{"compound": "α-cristobalite SiO2(101) with single silanols (one OH per surface Si) at 4.9 per nm²", "system": "reaction O-Si(SiCl3)Cl2* + H2O → O-Si(SiCl3)Cl(OH)* + HCl (co-reactant's ligand exchange; following O-H* + Si2Cl6 → O-Si(SiCl3)Cl2* + HCl; the grafted Si is bonded to one O of the surface; SiCl3 = trichlorosilyl), 1.63 nm² supercell", "method": "rev-vdW-DF2//r2SCAN+rVV10", "remark": "r2SCAN+rVV10 missed its lab check on barriers", "activation barrier relative to the adsorbed state [eV]": 0.54, "transition state energy with respect to the isolated reactants [eV]": -0.04, "energy barrier of the reverse surface reaction, from adsorbed products [eV]": 0.62}
{"compound": "mono-F-terminated Si(111), one F per top-layer Si", "system": "etch step (*Si)3SiF + FNO(g) → (*Si)2SiF2 + *Si(NO) (FNO breaking the Si-Si back bond), 1.15 nm² supercell", "method": "RPBE//r2SCAN+rVV10", "remark": "r2SCAN+rVV10 missed its lab check on barriers; a lower path may exist; a structure isn't fully relaxed; its electronic state is in doubt; the path was followed in a higher electronic state", "ETS − E_intermediate [eV]": 1.11}